First-principles data

Crystal; System; Theory; Remark; Result
clean (100) surface of TiN; "reaction [C4H9S]* + ZrCp(NMe2)3 → NMe2* + [C4H9S]Zr(C5H5)(NMe2)2 (ZrCp(NMe2)3 = (cyclopentadienyl)tris(dimethylamido)zirconium) at a full inhibitor layer of butanethiol (bound by BuSH → C4H9S* + ½ H2; 5.6 per nm²), less one molecule per cell,, 1.78 nm² cell, gas at 10 Pa"; transition-state theory on r2SCAN+rVV10; "not checked against measurements; from a constrained structure, not a true saddle; its electronic state is in doubt; the reference layer relaxed to a lower form; with estimated vibrations"; "Arrhenius activation energy E_a with the adsorbed state as initial state, T = 250 °C 4.48 eV; log10 of the prefactor of the reaction from the adsorbed state in s⁻¹ at 250 °C 8.1; lg(k/s⁻¹) for the reaction starting from the adsorbed state, 250 °C -35.1"
bare (110) face of tungsten; "reaction Mo(C6H6)2 → C12H11Mo* + H* (by C-H scission) at a full inhibitor layer of aniline (bound by aniline → C6H6N* + ½ H2; 2.7 per nm²), 1.48 nm² cell"; r2SCAN+rVV10; the inhibitors move aside, over an unknown barrier; "reacting C-H distance at the transition state 1.53 angstrom; reacting H-W distance at the transition state 3.16 angstrom; reacting C-W distance at the transition state 2.27 angstrom"
amorphous SiO2 with 4.1 OH per nm²; "reaction [C6H5O3P]H* + HfCl4 → [C6H5O3P]HfCl3* + HCl at a full inhibitor layer of phenylphosphonic acid (bound by PhPO3H2 + OH* → PC6H6O3* + H2O; 3.4 per nm²), 1.45 nm² cell"; optB88-vdW//r2SCAN+rVV10; "not checked against measurements; a chelated product may be lower; one patch of a glass that a learned potential made; the slab has a lower form"; energy of the separated products relative to the separated reactants 0.14 eV
bare Cu(111); "reaction Ru(dmpd)2 → C14H21Ru* + H* (by C-H scission; Ru(dmpd)2 = bis(2,4-dimethylpentadienyl)ruthenium) at a full inhibitor layer of butanethiol (bound by BuSH → C4H9S* + ½ H2; 6.1 per nm²), less one molecule per cell,, 1.48 nm² cell, gas at 10 Pa"; transition-state theory on rev-vdW-DF2//r2SCAN+rVV10; "not checked against measurements; a higher saddle may lie on the way; a product has no bond to the surface, and might desorb; a surface atom is drawn up, over an unknown barrier; an unconfirmed saddle; assumes that the H is carried off; with estimated vibrations"; "log10 of the net turnover frequency in s⁻¹ at 150 °C, neglecting competing reactions -38.4; log10 of the net turnover frequency in s⁻¹ at 250 °C, neglecting competing reactions -31.2; log10 of the net turnover frequency in s⁻¹ at 350 °C, neglecting competing reactions -26.3"
disordered RuO2 layer on Ru(0001), with 3.8 OH per nm² (a model of ruthenium's native oxide); reaction O-H* + Zr(NMe2)4 → O-Zr(NMe2)3* + HNMe2 (Zr(NMe2)4 = tetrakis(dimethylamido)zirconium), 1.57 nm² cell; r2SCAN+rVV10; one patch of a glass that a learned potential made; length of the new Zr-O bond in the product 1.94 angstrom
hydroxylated m-ZrO2(-111) with 4.5 × 10¹⁴ bridging OH/cm²; tricarbonyl(cycloheptatriene)molybdenum adsorbed, 1.33 nm² cell, gas at 10 Pa; transition-state theory on HSE06-D3(BJ)//r2SCAN+rVV10; "not checked against measurements; a lower, reacted state exists; includes a rearrangement of the surface"; log10 of the equilibrium fractional coverage by the intact molecule at 250 °C, ignoring reactions -3.8
bare (0001) face of cobalt; "reaction Ru(EtCp)2 → C14H17Ru* + H* (by C-H scission; Ru(EtCp)2 = bis(ethylcyclopentadienyl)ruthenium) at a full inhibitor layer of butylphosphonic acid (bound by BuPO3H2 → PC4H10O3* + ½ H2; 5.4 per nm²), less one molecule per cell,, 1.47 nm² cell, gas at 10 Pa"; transition-state theory on optB88-vdW//r2SCAN+rVV10; "not checked against measurements; assumes that the H is carried off; with estimated vibrations"; "log10 of the net turnover frequency in s⁻¹ at 150 °C, neglecting competing reactions -17.2; log10 of the net turnover frequency in s⁻¹ at 250 °C, neglecting competing reactions -14.2; log10 of the net turnover frequency in s⁻¹ at 350 °C, neglecting competing reactions -12.1"
bare C54-TiSi2(001); "reaction C2H5O* → C2H4O + H* at a full inhibitor layer of ethanol (bound by EtOH → C2H5O* + H*; 5.1 per nm²), 1.57 nm² cell"; optB88-vdW//r2SCAN+rVV10; "r2SCAN+rVV10 missed its lab check on layers' densities and losses; a lower path may exist; the slab has a lower form"; "E_a 1.71 eV; largest local barrier along the path, from an on-path minimum 1.74 eV"
amorphous MoO3 with 4.1 OH per nm² (a model of molybdenum's native oxide), carrying the product of MoOCl4 → MoOCl3* + Cl*; H2 adsorbed, 1.46 nm² cell; transition-state theory on rev-vdW-DF2//r2SCAN+rVV10; "not checked against measurements; one patch of a glass that a learned potential made; the precursor's own reaction is doubtful"; "log10[k_des,mol (s⁻¹)] at 150 °C 12.0; log10[k_des,mol (s⁻¹)] at 250 °C 11.9; log10[k_des,mol (s⁻¹)] at 350 °C 11.8; log10[k_des,mol (s⁻¹)] at 450 °C 11.7"
Si(100)-(2×1), with one NH2 and one H on each dimer, and every NH2 on the same side of the row; "reaction Ru(tmm)(CO)3 → Ru(tmm)(CO)2* + CO (Ru(tmm)(CO)3 = tricarbonyl(trimethylenemethane)ruthenium) at a full inhibitor layer of butanethiol (bound by BuSH + NH2* → C4H9S* + NH3; 3.4 per nm²), 1.18 nm² cell"; HSE06-D3(BJ)//r2SCAN+rVV10; not checked against measurements; "reaction energy before product desorption, relative to the separated reactants 1.68 eV; energy of the separated products relative to the separated reactants 1.18 eV"
bare (0001) face of ruthenium; "reaction CoCp2 → C10H9Co* + H* (by C-H scission; CoCp2 = bis(cyclopentadienyl)cobalt) at a full inhibitor layer of (dimethylamino)trimethylsilane (bound by SiMe3(NMe2) → SiC5H14N* + ½ H2; 1.9 per nm²), 1.57 nm² cell, gas at 10 Pa"; transition-state theory on optB88-vdW//r2SCAN+rVV10; "not checked against measurements; an unconfirmed saddle; assumes that the H is carried off; the inhibitors move aside, over an unknown barrier; with estimated vibrations"; "log10 of the net turnover frequency in s⁻¹ at 150 °C, neglecting competing reactions 1.7; log10 of the net turnover frequency in s⁻¹ at 250 °C, neglecting competing reactions 1.2; log10 of the net turnover frequency in s⁻¹ at 350 °C, neglecting competing reactions 0.9"
non-crystalline Al2O3 with 7.2 surface OH groups per square nanometer; "reaction O-H* + MoO2Cl2 → O-MoO2Cl* + HCl at a full inhibitor layer of pinacolborane (bound by HBpin + H* → BC6H12O2* + H2; 2.7 per nm²), less one molecule per cell,, 1.11 nm² cell"; r2SCAN+rVV10; "not checked against measurements; one patch of a glass that a learned potential made; the slab has a lower form"; "apparent activation energy relative to the separated reactants -0.57 eV; E_TS − E_IS, with the adsorbed state as initial state (IS) 0.91 eV"
Cu2O(100) with 5.6 bridging OH per nm² (a model of copper's native oxide), carrying the product of O-H* + Ru(acac)2(CO)2 → O-Ru(acac)(CO)2* + Hacac; H2 adsorbed, 1.43 nm² cell, gas at 10 Pa; transition-state theory on optB88-vdW//r2SCAN+rVV10; "not checked against measurements; the precursor's own reaction is doubtful; the reference surface relaxed to a lower form"; log10 of the equilibrium fractional coverage by the intact molecule at 250 °C, ignoring reactions -6.3
amorphous WO3, OH coverage 4.1 nm⁻² (native WOx model); "reaction C5H13O3Si* + H* → C5H14O3Si at a full inhibitor layer of trimethoxy(propyl)silane (bound by Si(nPr)(OMe)3 + H* → SiC5H13O2* + CH4O; 2.0 per nm²), 1.46 nm² cell"; transition-state theory on ωB97M-V//r2SCAN+rVV10; "r2SCAN+rVV10 missed its lab check on layers' densities and losses; one patch of a glass that a learned potential made; the reference surface relaxed to a lower form"; "Arrhenius parameter E_a for the forward rate constant at 250 °C 2.03 eV; base-10 logarithm of the forward rate constant in s⁻¹ at 250 °C -6.9; decadic logarithm of the reverse reaction rate constant, k in s⁻¹, at 250 °C 1.0"
non-crystalline HfO2 with 6.7 surface OH groups per square nanometer; "reaction C6H9* + H2O → BuCCH + OH* at a full inhibitor layer of 1-hexyne (bound by BuCCH + OH* → C6H9* + H2O; 5.0 per nm²), 1.19 nm² cell, gas at 10 Pa"; transition-state theory on HSE06-D3(BJ)//r2SCAN+rVV10; "r2SCAN+rVV10 missed its lab check on layers' densities and losses; one patch of a glass that a learned potential made; other bonds change too; the reference surface relaxed to a lower form"; "Arrhenius activation energy E_a with the adsorbed state as initial state, T = 250 °C 0.70 eV; lg(k/s⁻¹) for the reaction starting from the adsorbed state, 250 °C 6.5; decadic logarithm of the reverse reaction rate constant, k in s⁻¹, at 250 °C 3.9; log10 of the fraction of impinging molecules that react at 250 °C -3.3"
bare (110) face of molybdenum; "reaction MoO2Cl2 → MoOCl2* + O* at a full inhibitor layer of 1-octanethiol (bound by OctSH → C8H17S* + ½ H2; 5.9 per nm²), less one molecule per cell,, 1.54 nm² cell"; r2SCAN+rVV10; "not checked against measurements; the inhibitors move aside, over an unknown barrier; the reference layer relaxed to a lower form; the top may be a constrained point on the way into the layer"; "apparent activation energy relative to the separated reactants -0.12 eV; increase in TS energy caused by the inhibitor, relative to the uninhibited surface, each at its best site 5.04 eV"
hydroxylated wurtzite ZnO(0001), with 5.6 bridging OH per nm²; "reaction C6H6N* + H* → aniline at a full inhibitor layer of aniline (bound by aniline + OH* → C6H6N* + H2O; 4.9 per nm²), 1.44 nm² cell"; transition-state theory on HSE06-D3(BJ)//r2SCAN+rVV10; "r2SCAN+rVV10 missed its lab check on layers' densities and losses; the polar slab has an unscreened field"; "decadic logarithm of the reverse reaction rate constant, k in s⁻¹, at 250 °C 5.3; k_B T² d ln k_des/dT for the gaseous product at 250 °C 0.82 eV; 250 °C desorption rate constant of the gaseous product, as log10(k/s⁻¹) 10.0"
clean (100) surface of TiC; "reaction Ru(tmm)(CO)3 → C7H5O3Ru* + H* (by C-H scission; Ru(tmm)(CO)3 = tricarbonyl(trimethylenemethane)ruthenium), 1.21 nm² cell"; RPBE//r2SCAN+rVV10; r2SCAN+rVV10 missed its lab check on barriers; apparent activation energy relative to the separated reactants 2.45 eV
clean (110) surface of NiAl; "reaction Hf(MeCp)2Me(OMe) → C14H19HfO* + H* (by C-H scission; Hf(MeCp)2Me(OMe) = methoxo(methyl)bis(methylcyclopentadienyl)hafnium), 0.92 nm² cell"; rev-vdW-DF2//r2SCAN+rVV10; r2SCAN+rVV10 missed its lab check on barriers; "E_TS − E_IS, with the adsorbed state as initial state (IS) 1.05 eV; apparent activation energy relative to the separated reactants 0.00 eV"
a-Si3N4 (F: 4.3 nm⁻², NH: 4.3 nm⁻²); reaction N-H* + Ru(PhEt)(Et-chd) → N-Ru(PhEt)(Et-chd·H)* (Ru(PhEt)(Et-chd) = (1-ethyl-1,4-cyclohexadiene)(ethylbenzene)ruthenium), 1.16 nm² cell; ωB97M-V//r2SCAN+rVV10; "r2SCAN+rVV10 missed its lab check on barriers; a lower path may exist; crowded by its periodic images; its edge-sharing tetrahedra may be unusually reactive; one patch of a glass that a learned potential made; the saddle may be that of another motion; the slab has a lower form"; E_TS − E_IS, with the adsorbed state as initial state (IS) 1.99 eV
hydroxylated hexagonal La2O3(0001), with 10.0 OH per nm²; "reaction O-H* + Ru(EtCp)2 → O-Ru(EtCp)* + EtCpH (Ru(EtCp)2 = bis(ethylcyclopentadienyl)ruthenium) at a full inhibitor layer of aniline (bound by aniline + OH* → C6H6N* + H2O; 3.3 per nm²), less one molecule per cell,, 1.20 nm² cell, gas at 10 Pa"; transition-state theory on HSE06-D3(BJ)//r2SCAN+rVV10; "not checked against measurements; the slab has a lower form; the surface has many forms, and lower ones may exist; with estimated vibrations"; "Arrhenius activation energy E_a with the adsorbed state as initial state, T = 250 °C 2.91 eV; lg(k/s⁻¹) for the reaction starting from the adsorbed state, 250 °C -15.2; log10 of the fraction of impinging molecules that react at 250 °C -24.3"
clean NiSi(010) (Pnma setting, b the shortest axis); reaction MoO2Cl2 → MoOCl2* + O*, 1.13 nm² cell; RPBE//r2SCAN+rVV10; "not checked against measurements; other bonds change too; the slab has a lower form"; reaction energy before product desorption, relative to the separated reactants -0.41 eV